crystal	case	functional	remark	result
OH-terminated amorphous HfO$_{2}$ (6.7 OH nm⁻²)	reaction O-H* + Hf(NMe2)4 → O-Hf(NMe2)3* + HNMe2 (Hf(NMe2)4 = tetrakis(dimethylamido)hafnium) at a full inhibitor layer of imidazole (bound by imidazole + OH* → C3H3N2* + H2O; 3.3 per nm²), less one molecule per cell,, supercell area of 1.19 nm²	ωB97M-V//r2SCAN+rVV10	not checked against measurements; one patch of a glass that a learned potential made	ΔE$_{r}$ for forming the adsorbed products from the non-interacting reactants -1.98 eV; reaction energy between isolated reactants and isolated products -1.27 eV
methylated amorphous SiO$_{2}$ with 2.8 × 10¹⁴ Si-CH$_{3}$/cm² and 1.4 × 10¹⁴ OH/cm² (SiOCH model)	reaction O-[C3H9Si]* + TiI4 → O-TiI3* + [C3H9Si]I at a full inhibitor layer of (dimethylamino)trimethylsilane (bound by SiMe3(NMe2) + H* → SiC3H9* + C2H7N; 0.7 per nm²), in-plane cell area 1.45 nm², pressure of the gas 10 Pa	transition-state theory on optB88-vdW//r2SCAN+rVV10	not checked against measurements; one patch of a glass that a learned potential made; the slab may have a lower form; with estimated vibrations	base-10 logarithm of the per-site net rate in s⁻¹ at 250 °C, assuming no competing reactions -14.1; base-10 logarithm of the per-site net rate in s⁻¹ at 400 °C, assuming no competing reactions -11.1; base-10 logarithm of the per-site net rate in s⁻¹ at 550 °C, assuming no competing reactions -9.1
bare tungsten(110)	reaction C8H18O3P* + H2O → OctPO3H2 + OH* at a full inhibitor layer of octylphosphonic acid (bound by OctPO3H2 → PC8H18O3* + ½ H2; 5.4 per nm²), in-plane cell area 1.48 nm², pressure of the gas 10 Pa	transition-state theory on optB88-vdW//r2SCAN+rVV10	r2SCAN+rVV10 missed its lab check on layers' densities and losses; the loss may only thin the layer; with estimated vibrations	base-10 logarithm of the per-site net rate in s⁻¹ at 150 °C, assuming no competing reactions -19.0; base-10 logarithm of the per-site net rate in s⁻¹ at 250 °C, assuming no competing reactions -13.1; base-10 logarithm of the per-site net rate in s⁻¹ at 350 °C, assuming no competing reactions -9.1; base-10 logarithm of the per-site net rate in s⁻¹ at 450 °C, assuming no competing reactions -6.3
bare copper(111)	reaction Hf(MeCp)2Me2 → Hf(MeCp)2Me* + Me* (Hf(MeCp)2Me2 = dimethylbis(methylcyclopentadienyl)hafnium), supercell area of 1.48 nm²	r2SCAN+rVV10	not checked against measurements	ΔE$_{r}$ for forming the adsorbed products from the non-interacting reactants -1.13 eV
pristine (100) surface of TiN	bis(cyclopentadienyl)nickel adsorbed on a full inhibitor layer of butanethiol (bound by BuSH → C4H9S* + ½ H2; 5.6 per nm²), less one molecule per cell,, supercell area of 1.78 nm²	transition-state theory on optB88-vdW//r2SCAN+rVV10	not checked against measurements; the reference layer relaxed to a lower form; with estimated vibrations	log10 of the molecular desorption rate constant in s⁻¹ at 150 °C 10.3; log10 of the molecular desorption rate constant in s⁻¹ at 250 °C 11.5; log10 of the molecular desorption rate constant in s⁻¹ at 350 °C 12.3
bare ruthenium(0001)	reaction C6H18NSi2* → CH2* + C5H16NSi2* at a full inhibitor layer of hexamethyldisilazane (bound by SiMe3(NHSiMe3) → Si2C6H18N* + ½ H2; 1.9 per nm²), supercell area of 1.57 nm²	transition-state theory on rev-vdW-DF2//r2SCAN+rVV10	r2SCAN+rVV10 missed its lab check on layers' densities and losses; the products may lie far above their lowest places; with estimated vibrations	log k$_{b}$ (base 10, backward reaction, s⁻¹) at 250 °C 7.9
bare Pt(111)	reaction Hf(NMe2)4 → C8H23HfN4* + H* (by C-H scission; Hf(NMe2)4 = tetrakis(dimethylamido)hafnium) at a full inhibitor layer of acetic acid (bound by AcOH → C2H3O2* + ½ H2; 7.2 per nm²), less one molecule per cell,, 1.67 nm² cell, gas at 10 Pa	transition-state theory on rev-vdW-DF2//r2SCAN+rVV10	not checked against measurements; a product has no bond to the surface, and might desorb; from a constrained structure, not a true saddle; with estimated vibrations	log k$_{b}$ (base 10, backward reaction, s⁻¹) at 250 °C 10.5
OH-terminated amorphous Al$_{2}$O$_{3}$ (7.2 OH nm⁻²)	reaction O-[C3H9Si]* + ZnEt2 → O-ZnEt* + [C3H9Si]Et (ZnEt2 = diethylzinc) at a full inhibitor layer of (dimethylamino)trimethylsilane (bound by SiMe3(NMe2) + H* → SiC3H9* + C2H7N; 2.7 per nm²), in-plane cell area 1.11 nm², pressure of the gas 10 Pa	transition-state theory on r2SCAN+rVV10	not checked against measurements; one patch of a glass that a learned potential made; the slab has a lower form; with estimated vibrations	log10 of the prefactor of the reaction from the adsorbed state in s⁻¹ at 250 °C 12.1; log10(k/s⁻¹) from the adsorbed state at 250 °C -5.7